Computed values

[HSE06] Ba1 F6 Mo1 in P1̄: electronic permittivity = 2.48, refractive index = 1.57, birefringence = 0.053, reflectance below the gap = 0.050, electronic polarisability = 9.17 Å³ per formula unit
[r2SCAN] hR24-tungsten triboride in R3̄m: mean on site force constant (W) = 394 N/m, mean on site force constant (B) = 319 N/m